DFT results

[DFT-HSE06] monoclinic zirconia in P21/c, no. 14, nitrogen–carbon defect pair (N_O–C_O), charge +2, spin 1/2, on the O site with 3 Zr at a mean 2.09 Å and the O site with 3 Zr at a mean 2.09 Å, about C1 symmetry, nucleus: O with 4 Zr at 2.13 to 2.29 Å, 2.61 Å from the atom with the most spin: PAW-sphere p spin population of the atom = 0.010 electrons
[DFT-HSE06] polar orthorhombic hafnium oxide in Pca21, no. 29, lanthanum atom occupying a hafnium lattice site (La_Hf), charge +1, spin 1, about C1 symmetry, nucleus: O with 1 O at 2.08 Å, 2 Hf at 2.10 to 2.11 Å and 1 La at 2.31 Å, 5.23 Å from the atom with the most spin (remark: a lower, rearranged state exists; the defect's images may have set the spin's place; the electron may be partly the host's own): PAW-sphere p spin population of the atom = 0.465 electrons
[DFT-HSE06] low quartz (silica), copper–germanium defect pair (Cu_i–Ge_Si), charge +2, spin 1/2, about C1 symmetry, nucleus: O with 2 Si at 1.63 to 1.66 Å, 2.46 Å from the atom with the most spin: PAW-sphere p spin population of the atom = 0.012 electrons
[DFT-HSE06] tetragonal SrTiO3 in I4/mcm, Cr on Ti's site, charge -1, spin 3/2, about C1 symmetry, nucleus: O with 1 Ti at 1.90 Å, 1 Cr at 1.97 Å and 3 Sr at 2.65 to 2.75 Å, 1.97 Å from the atom with the most spin, mean of 3 alike (remark: some of the distortion may be the host's own; its structure isn't quite that of the measured centre): PAW-sphere p spin population of the atom = 0.001 electrons
[DFT-HSE06] wurtzite aluminum nitride in P63mc, no. 186, hafnium atom occupying an aluminum lattice site (Hf_Al), charge -1, spin 1, about Cs symmetry, nucleus: N with 4 Al at 1.84 to 1.91 Å, 3.53 Å from the atom with the most spin (remark: the ground state is unsure): PAW-sphere p spin population of the atom = 0.045 electrons
[DFT-HSE06] monoclinic gallium oxide, nitrogen–lithium defect pair (N_O–Li_Ga), charge 0, spin 1/2, on the O site with 3 Ga at a mean 1.91 Å and the Ga site with 6 O at a mean 2.00 Å, about C1 symmetry, nucleus: O with 3 Ga at 1.83 to 1.99 Å, 2.63 Å from the atom with the most spin: PAW-sphere p spin population of the atom = 0.017 electrons
[DFT-HSE06] α-alumina, platinum atom occupying an aluminum lattice site (Pt_Al), charge -2, spin 1/2, about C1 symmetry, nucleus: O with 3 Al at 1.81 to 1.84 Å and 1 Pt at 2.01 Å, 2.01 Å from the atom with the most spin (remark: this charge is never the stable one): PAW-sphere p spin population of the atom = 0.026 electrons
[DFT-HSE06] rock-salt magnesium oxide, nitrogen–gallium defect pair (N_O–Ga_Mg), charge -1, spin 1/2, about C4v symmetry, nucleus: O with 6 Mg at 2.08 to 2.14 Å, 4.91 Å from the atom with the most spin, mean of 4 alike (remark: this charge is never the stable one): PAW-sphere p spin population of the atom = 0.001 electrons